Simulation summary

DFT (PBEsol) predicts that the (11-20) surface plane of CuNi3Ca2Si2 (space group P3m1) (9.9 Å slab) has a density of states within about 0.2 eV of the Fermi level of 0.601 states/eV per atom. hybrid DFT (HSE06) predicts that the (111) surface of NbMo (space group Fd-3m) (11.1 Å film) (remark: doubtful) has a density of states within about 0.2 eV of the Fermi level of 0.623 states/eV per atom. rVV10 gives the (110) surface of TiCoAgAl (space group P4mm) (16.1 Å film) a density of states within about 0.2 eV of the Fermi level of 0.858 states/eV per atom. hybrid DFT (HSE06) predicts that a slab model of the (100) surface of IrLaMgGe2 (~12 Å thick, outermost La replaced by Sc) has a density of states within about 0.2 eV of the Fermi level of 0.348 states/eV per atom. DFT (PBEsol) predicts that the (10-10) surface plane of TaYN2 (space group R-3m) (4.6 Å slab) has a density of states within about 0.2 eV of the Fermi level of 0.383 states/eV per atom. r²SCAN+SOC gives the (001) surface plane of Au6Pd2Hf (space group C2/m) (12.3 Å slab) a density of states within about 0.2 eV of the Fermi level of 0.357 states/eV per atom. DFT (PBEsol) gives the (10-10) surface plane of AlZnNi4Zr2 (space group P-3m1) (10.5 Å slab) a density of states within about 0.2 eV of the Fermi level of 0.638 states/eV per atom. vdW-DF3-opt2 predicts that the (100) surface plane of MoW2Ta3 (space group P2/m) (11.2 Å slab) has a density of states within about 0.2 eV of the Fermi level of 0.929 states/eV per atom. vdW-DF-cx predicts that the (001) surface plane of WTi3 (space group Cmcm) (4.4 Å slab) has a density of states within about 0.2 eV of the Fermi level of 1.588 states/eV per atom. HISS predicts that Mn2Ge (space group P63/mmc) has a density of states within about 0.2 eV of the Fermi level of 0.333 states/eV per atom, a spin polarisation near the Fermi level of -42.79 % and a largest spin moment on one atom of 3.633 μB. r²SCAN+D3(BJ)-ATM gives the (101) surface plane of Cu3ScY2 (space group P4/mmm) (12.7 Å slab) a density of states within about 0.2 eV of the Fermi level of 0.639 states/eV per atom. DFT (PBEsol) gives the (100) surface of Pt4CuSn (space group C2/m) (6.6 Å film) a density of states within about 0.2 eV of the Fermi level of 0.824 states/eV per atom. MS-B86bl gives the (11-20) surface of Rb4PtAs2 (space group R-3m) (8.7 Å film) a density of states within about 0.2 eV of the Fermi level of 0.995 states/eV per atom. DFT (PBEsol) gives the (101) surface of HfZr4C4 (space group I4/m) (11.8 Å film) a density of states within about 0.2 eV of the Fermi level of 0.382 states/eV per atom. LDA (VWN) gives ReW2S5Se (space group Cm) a density of states within about 0.2 eV of the Fermi level of 0.414 states/eV per atom. DFT (PBEsol) gives the (11-20) surface of Sc4Au2CuGa (space group R-3m) (9.4 Å film) a density of states within about 0.2 eV of the Fermi level of 0.677 states/eV per atom. hybrid DFT (HSE06) predicts that the (110) surface plane of ordered Zr0.5Ti0.5Pd (space group P4/mmm) (10.8 Å slab) has a density of states within about 0.2 eV of the Fermi level of 0.728 states/eV per atom. HISS gives the (110) surface plane of Pt4Mo5 (space group I4/mmm) (17.7 Å slab) a density of states within about 0.2 eV of the Fermi level of 0.650 states/eV per atom. DFT (r2SCAN) gives PdRh4Mg5 (space group P4/mmm) a density of states within about 0.2 eV of the Fermi level of 0.416 states/eV per atom. DFT (r2SCAN) gives the (100) surface plane of Co3FeSc4 (space group I4/mmm) (8.7 Å slab) a density of states within about 0.2 eV of the Fermi level of 0.658 states/eV per atom and a largest spin moment on one atom of 2.635 μB. DFT (PBEsol) gives In2AgNi (space group Imm2) a density of states within about 0.2 eV of the Fermi level of 0.420 states/eV per atom, a mean Fermi velocity of 7.611 10⁵ m/s, a shear modulus (Hill average) of 36.43 GPa, a Young's modulus (Hill average) of 96.23 GPa, a Poisson's ratio (Hill average) of 0.321 and a longitudinal speed of sound in a polycrystal of 3.915 km/s. N12 gives Al2GaCu5 (space group I4/mmm) a density of states within about 0.2 eV of the Fermi level of 0.205 states/eV per atom. vdW-DF3-opt1 predicts that the (100) surface plane of CaBaSb (space group P4/nmm) (12.3 Å slab) has a density of states within about 0.2 eV of the Fermi level of 1.254 states/eV per atom. WC gives the (10-10) surface plane of ZnPdY (space group P-62m) (18.7 Å slab) a density of states within about 0.2 eV of the Fermi level of 0.711 states/eV per atom.